formula, space group, theory, resistivity times mean free path along worst axis [×10⁻¹⁶ Ω m²]
HfZr5, Cmmm, r2SCAN, 8.89